HSE06 predicts that BeAu₂Br₄ (space group I4̄2m, tetragonal) has an effective mass of electrons of 0.27 m_0.
r2SCAN gives Ru2Ir3Ag (space group P4/mmm) an atomic volume of 14.5 Å3/atom.
r2SCAN gives AgVO3 (space group R-3c) (on the lattice of AgTaO3) (remark: doubtful: the gap is so narrow that the bands may be crossed or inverted) a theoretical minimum direct energy gap of 0.059 eV.
r2SCAN predicts that SrPbC₄N₄S₄ (space group C2, monoclinic) has an atomic volume of 19.1 Å3/atom.
r2SCAN gives Ti₃NbCN₃ (space group Pmm2, orthorhombic) (on the lattice of Ti3VCN3) a density of states within about 0.2 eV of the Fermi energy of 0.351 states/eV per atom.
MACE-MPA-0 (machine-learned potential) gives Mn₂Al₂Ge (space group P3̄m1, trigonal) a formation energy from the elements of -0.16 eV per atom.
PBEsol predicts that NaLiAgSb (space group F-43m) has a B0 of 46 GPa.
PET-OMAD-S (machine-learned potential) gives Cu₂HgGeSe₂Te₂ (space group Fmm2, orthorhombic) (+1.6% biaxial strain in the (010) plane, other dimensions held) (remark: without LO-TO splitting) a highest-frequency Γ mode without LO–TO splitting of 222 cm-1.
r2SCAN predicts that ordered In₀.₇₅Ga₀.₂₅P₀.₂₅As₀.₇₅ (space group Amm2, orthorhombic) has a formation energy from the elements of -0.37 eV per atom.
HSE06 gives lithium zinc arsenide (space group P6₃mc, hexagonal) a theoretical bandgap of 1.39 eV. Experimentally, LiZnAs (F-43m) has a band gap of 1.51 eV.
LDA predicts that CaY2SnN (space group P4/mmm) (remark: without LO-TO splitting) has a highest-frequency Γ mode without LO–TO splitting of 429 cm-1.
PBEsol+DMFT predicts that TiWSi₂ (space group Pmn2₁, orthorhombic) has a largest paramagnetic-state d-shell local moment at long times of 0.081 μ_B, a largest instantaneous d-shell magnetic moment of 1.628 μ_B and a quasiparticle mass renormalization of 1.065.
LAK gives CsNaHgO₂ (space group I4mm, tetragonal) a theoretical minimum direct energy gap of 2.057 eV.
vdW-DF2 gives BaSbO₃ (space group R3̄, rhombohedral) an atomic volume of 16.5 Å3/atom.
HSE06 predicts that NaLi₂BiCl₆ (space group R3, rhombohedral) has a formation energy from the elements of -1.58 eV per atom.
PBEsol predicts that ordered Sn₀.₂₅Ge₀.₅Si₀.₂₅Se₂ (space group P4̄, tetragonal) has a formation energy from the elements of -0.28 eV per atom.